DFT results

Crystal; Space group; System; Method; Density of states within about 0.4 eV of the Fermi level [states/eV per atom]
tetragonal Au₁₂Cu₃Zn; P4/mmm, tetragonal; In-on-Au substitution (InAu) (site 3 of 5), with 8.33% indium; r²SCAN+SOC; 0.295